Calculated properties

Formula & Case & Method & Remark & Segregation energy at the most favorable site relative to the corresponding bulk RuAl site, negative if segregating [eV] \\
\hline
CsCl-type RuAl bicrystal with Co-for-Ru substitution at its Σ5 (210)[001] symmetric tilt boundary & 0.84 solute atoms per nm² & GGA-PBEsol & not checked against measurements; the functionals disagree on the sign & 0.16 \\